According to r2SCAN, tetragonal Ni4Pt2PdFe (space group P-4m2) has an enthalpy of formation of -0.1 eV/atom. At the SevenNet-0 (machine-learned potential) level, monoclinic CdLiKS2 (space group C2/m) shows an enthalpy of formation of -1.1 eV/atom. At the PBEsol level, Ti2MoAl3 (space group Cmmm) shows an enthalpy of formation of -0.3 eV/atom. According to PBEsol, hexagonal SnLiSr (space group P-6m2) has an enthalpy of formation of -0.5 eV/atom. According to PBEsol, HgSiSe (space group P21/m) has an enthalpy of formation of 0.0 eV/atom. According to mBEEF, CrMoB2 (space group Amm2) has an enthalpy of formation of -0.3 eV/atom. According to mBEEF, tetragonal GaTi8C4 (space group I4/m) (remark: doubtful: it includes the strain energy of another functional's geometry) has an enthalpy of formation of -0.7 eV/atom. According to SG4, monoclinic BaSbAs2 (space group C2/m) has an enthalpy of formation of -0.6 eV/atom. At the AM05 level, monoclinic Al2NbTa2W3 (space group Pm) (remark: doubtful: it includes the strain energy of another functional's geometry) shows an enthalpy of formation of -0.1 eV/atom. At the PBEsol level, rhombohedral ZnHgMg2Se4 (space group R3m) shows an enthalpy of formation of -0.8 eV/atom. According to PBEsol, cubic ZrSrF6 (space group Fm-3m) has an enthalpy of formation of -3.9 eV/atom. According to r2SCAN, Pb4TaNbO9 (space group P3c1) has an enthalpy of formation of -2.1 eV/atom. At the PBEsol level, orthorhombic K4F3Br (space group Pmmm) shows an enthalpy of formation of -2.4 eV/atom. According to r2SCAN, trigonal Ga3As2Sb (space group P-3m1) has an enthalpy of formation of 0.0 eV/atom. At the PET-OMat-S (machine-learned potential) level, tetragonal Mn5Hf4Y (space group P4/mmm) shows an enthalpy of formation of -0.1 eV/atom. According to PBEsol, monoclinic HgZn3Se4 (space group Cm) has an enthalpy of formation of -0.5 eV/atom. At the LDA level, orthorhombic GaCd2CuTe4 (space group Pmn2_1) (remark: doubtful: it includes the strain energy of another functional's geometry) shows an enthalpy of formation of -0.2 eV/atom. According to r2SCAN, tetragonal Au4SrAs4 (space group I4/m) has an enthalpy of formation of -0.3 eV/atom. According to r2SCAN, rhombohedral Ag3Au2 (space group R-3m) has an enthalpy of formation of 0.0 eV/atom. According to r2SCAN+rVV10, Ge2ZnO2Cl2 (space group C2/m) has an enthalpy of formation of -1.3 eV/atom. At the PBEsol level, trigonal Zn5CdS5Se (space group P3m1) shows an enthalpy of formation of -0.7 eV/atom. According to vdW-DF-cx, LaRu2Ge (space group Cmcm) (remark: doubtful: it includes the strain energy of another functional's geometry) has an enthalpy of formation of -0.4 eV/atom. At the vdW-DF2 level, La4Au3Zn (space group Pmm2) shows an enthalpy of formation of -0.8 eV/atom. According to SevenNet-0 (machine-learned potential), cubic Rh4FeZr (space group F-43m) has an enthalpy of formation of -0.2 eV/atom.